According to r²SCAN, a neutral Si-site vacancy (next to 1 Nb, 5 Si and 4 Ti) in HfTiNbSi<sub>6</sub> in Cm, #8 (36-atom supercell) has a DOS near E<sub>F</sub> (about ±0.4 eV) of 0.522 states/eV per atom.
According to OFR2, Sr<sub>2</sub>Au<sub>6</sub>Ge<sub>3</sub> in P31m, #157 has a DOS near E<sub>F</sub> (about ±0.4 eV) of 0.389 states/eV per atom.
According to GGA-PBEsol, Ta on the Hf site in HfPt<sub>3</sub>Pd<sub>4</sub> in C2/m, #12 (1/4 substitution) (remark: doubtful: it relaxed to a cell whose proportions differ from the given one's by over 8%) has a DOS near E<sub>F</sub> (about ±0.4 eV) of 0.820 states/eV per atom.
According to r²SCAN, Sc<sub>8</sub>C<sub>4</sub>N in R-3m, #166 (remark: doubtful: the average over energy may be far from the value at the Fermi level itself, and can even change the other way) has a DOS near E<sub>F</sub> (about ±0.4 eV) of 0.505 states/eV per atom.
At the r²SCAN level, Zr on the Sc site in ScCu<sub>2</sub>O<sub>4</sub> in C2/c, #15 (1/4 substitution) (remark: doubtful: the cells may differ in a second way, such as a distortion that only some of them made, so their differences needn't come from the stated change) shows a DOS near E<sub>F</sub> (about ±0.4 eV) of 0.235 states/eV per atom.
According to HSE, a neutral Nb vacancy in VNbCSn in P-6m2 (32-atom cell) has a DOS near E<sub>F</sub> (about ±0.4 eV) of 0.452 states/eV per atom.
At the rVV10 level, W on the vanadium site (next to 6 S) in MoVS<sub>3</sub>Se in P3m1, #156 (1/6 substitution) shows a DOS near E<sub>F</sub> (about ±0.4 eV) of 0.294 states/eV per atom, a spin polarisation in the vicinity of the Fermi level of -12.99 % and a maximum local spin moment of 0.821 Bohr magnetons.
At the r2SCAN+rVV10 level, the neutral C interstitial in HfRhNi<sub>2</sub> in P4/mmm, #123 (32-atom supercell) shows a DOS near E<sub>F</sub> (about ±0.4 eV) of 0.569 states/eV per atom, a total spin magnetic moment of the cell of 0.000 Bohr magnetons and a maximum local spin moment of 0.000 Bohr magnetons.
According to r²SCAN, Ag on the Mg site (next to 2 Cu, 2 La and 8 Mg) in Mg<sub>4</sub>LaCu in P-62m, #189 (1/24 substitution) has a DOS near E<sub>F</sub> (about ±0.4 eV) of 0.617 states/eV per atom.
According to r2SCAN+rVV10, a neutral O interstitial in LaRu in P63/mmc (32-atom cell) (remark: doubtful) has a DOS near E<sub>F</sub> (about ±0.4 eV) of 0.505 states/eV per atom.
According to HSE12, Ti<sub>4</sub>Ga<sub>5</sub>Sn in P4/m, #83 has a DOS near E<sub>F</sub> (about ±0.4 eV) of 0.306 states/eV per atom.
At the vdW-DF2 level, a neutral Pt-site vacancy in VCo<sub>2</sub>Pt in R-3m, #166 (36-atom supercell) (remark: doubtful) shows a DOS near E<sub>F</sub> (about ±0.4 eV) of 0.856 states/eV per atom, a spin polarisation in the vicinity of the Fermi level of -19.43 %, a total spin magnetic moment of the cell of 7.569 Bohr magnetons and a maximum local spin moment of 0.659 Bohr magnetons.
According to DFT-LDA, N on the C site in Ge<sub>3</sub>SiC in C2/m, #12 (1/6 substitution) has a DOS near E<sub>F</sub> (about ±0.4 eV) of 0.142 states/eV per atom.
According to optB88-vdW, Ga on the Ge site in BaAg<sub>2</sub>Ge<sub>2</sub> in I4/mmm, #139 (x_Ga = 10%) has a DOS near E<sub>F</sub> (about ±0.4 eV) of 0.396 states/eV per atom.
At the r2SCAN+rVV10 level, vanadium on the Ni site in LaNiO<sub>3</sub> in R-3c, #167 (x_V = 12.5%) (remark: doubtful) shows a DOS near E<sub>F</sub> (about ±0.4 eV) of 0.108 states/eV per atom.
According to HSE, P on the Te site (site 1 of 2) in Y<sub>8</sub>BTe<sub>4</sub>Se<sub>3</sub> in R-3m, #166 (1/8 substitution) has a DOS near E<sub>F</sub> (about ±0.4 eV) of 0.274 states/eV per atom.